First-principles data

[rev-vdW-DF2] Sc4Zn in I4/mmm, (101) surface, 6.4 Å film (remark: doubtful: it includes the strain energy of another functional's geometry): surface energy per unit area = 1.45 J m-2
[hybrid DFT (HSE06)] TiNb2Si6 (titanium niobium silicide) in C222, #21, (001) face, 6.6 Å thick film (remark: doubtful: it includes the strain energy of another functional's geometry): surface energy per unit area = 2.55 J m-2
[HSEsol] Pb4SnTe5 (lead tin telluride) in I4/mmm, #139, (100) face, 9.1 Å thick film (remark: doubtful: it includes the strain energy of another functional's geometry): surface energy per unit area = 0.30 J m-2
[BEEF-vdW] LaCuIrGe2 (lanthanum copper iridium germanide) in I-4m2, #119, (100) face, 8.3 Å thick film (remark: doubtful: it includes the strain energy of another functional's geometry): surface energy per unit area = 1.07 J m-2
[MS-PBEl] Ca2Pd6Ga intermetallic in C2/m, #12, (001) face, 11.7 Å thick film (remark: doubtful: it includes the strain energy of another functional's geometry): surface energy per unit area = 0.92 J m-2
[DFT (r2SCAN)] Mg2YAs2 in P-3m1, (11-20) surface, 10.7 Å film: surface energy per unit area = 0.93 J m-2
[PET-MAD-S 1.6 (machine-learned potential)] Ca2N2S in C2/c, (010) surface, 7.7 Å film: surface energy per unit area = 0.79 J m-2
[r²SCAN+SOC] WRh3 intermetallic in I4/mmm, #139, (100) face, 9.5 Å thick film (remark: doubtful: it includes the strain energy of another functional's geometry): surface energy per unit area = 2.95 J m-2
[hybrid DFT (HSE06)] RbSb2Se4 (001) surface in P-1, #2, 9.3 Å thick film: surface energy per unit area = 0.16 J m-2
[DFT (r2SCAN)] Nb4WSi3 (niobium tungsten silicide) in I4/mcm, #140, (101) face, 6.7 Å thick film: surface energy per unit area = 2.42 J m-2
[r²SCAN+rVV10] CoIn6Bi2 intermetallic in P-62m, #189, (10-10) face, 6.9 Å thick film: surface energy per unit area = 0.50 J m-2
[MACE-MPA-0 (machine-learned potential)] Zr2CoSi2 (zirconium cobalt silicide) in C2/m, #12, (001) face, 8.2 Å thick film: surface energy per unit area = 1.92 J m-2